Computed values

enargite-type copper thiophosphate | DFT (r2SCAN) (remark: doubtful) | hole mass (harmonic mean over directions): 0.745 m_e
titanium dibromide, nanosheet, uniaxially strained by +1.2% along a shortest lattice vector | DFT-LDA (remark: doubtful: the gap is so narrow that the bands may be inverted) | hole mass (harmonic mean over directions): 1.776 m_e
triclinic Y2LiNaS4 (P1, #1), ordered, space group P1 | DFT (r2SCAN) (remark: doubtful) | hole mass (harmonic mean over directions): 1.481 m_e
orthorhombic iodine trifluoride (Cmc21, #36), +3% shear, axes [001] and [010] | rev-vdW-DF2 | hole mass (harmonic mean over directions): 1.436 m_e | energy relative to the unstrained cell: 0.438 meV/atom | shear stress: 0.272 GPa
MgB2ZrO6 (R-3), -2.25% biaxial strain in the (0001) plane | DFT (PBEsol) | hole mass (harmonic mean over directions): 2.323 m_e | energy relative to the unstrained cell: 11.13 meV/atom | mean in-plane stress, positive in tension: -7.886 GPa
rhombohedral NbNa2SbO6 (R-3, #148) | AM05 | hole mass (harmonic mean over directions): 2.598 m_e
tetragonal hafnium germanate (P-4m2, #115) | DFT (PBEsol) (remark: doubtful) | hole mass (harmonic mean over directions): 1.548 m_e
orthorhombic Mo2Se3Te (Imm2, #44), +1.5% biaxial strain parallel to (010) | r²SCAN+D3(BJ) | hole mass (harmonic mean over directions): 0.948 m_e | energy relative to the unstrained cell: 5.704 meV/atom | mean in-plane stress, positive in tension: 2.882 GPa
tetragonal InSc4N5 (I4/mmm, #139), biaxially strained by +1.5% in the (001) plane, cell otherwise fixed | DFT (PBEsol) (remark: doubtful: the gap is so narrow that the bands may be inverted) | hole mass (harmonic mean over directions): 0.326 m_e
Cu2InGaO4 (P-3m1) | AM05 (remark: doubtful) | hole mass (harmonic mean over directions): 2.863 m_e
tetragonal HfZrCa2O6 (I4/m, #87) | DFT (PBE) (remark: doubtful) | hole mass (harmonic mean over directions): 0.809 m_e
NaP2BiSe6 (P21) | PBE+D3(BJ) | hole mass (harmonic mean over directions): 1.307 m_e